TiNbV2N4 (space group P3m1, no. 156) (ε_biax = -1.5% in the (0001) plane) was studied in DFT (r2SCAN), where its calculated bandgap energy equals 0.00 eV.
Experimentally, WSi2 (hexagonal, P6222) has a band gap of 0.4 eV (film, thermal gap from intrinsic region above 800 K, metastable phase, sheet resistivity vs temperature). tetragonal WSi2 (ε_biax = -0.5% in the (001) plane) was studied in DFT (LDA), where its calculated bandgap energy equals 0.00 eV.